Simulation summary

We ran TASK on r²SCAN geometries on cubic SrTiO3 (Pm-3m) with Mo on 3.7% of the Ti sites (6.2×10²⁰ cm⁻³) (periodic array of neutral dopants, at the undoped r2SCAN lattice, site symmetry 4/mmm, no spin-orbit coupling) (remark: not checked against measurements; another form is close in energy, and other methods may prefer it; the conduction band edge is ill-defined) and found that its energy shift upon doping of the lowest majority-spin level of the split conduction band minimum is -0.634 eV, its fraction of the majority-spin conduction-band-edge spectral weight in the lowest of its split levels is 18 %, its change in energy on doping of the second-lowest component of the split majority-spin conduction band edge is -0.344 eV, its spectral weight of the second-lowest level into which the conduction band edge splits, majority spin is 13 %, its doping-induced shift of the third-lowest level into which the conduction band edge splits, majority spin is 0.038 eV and its spectral weight of level 3 (third-lowest in energy) of the split conduction band edge, majority spin is 61 %.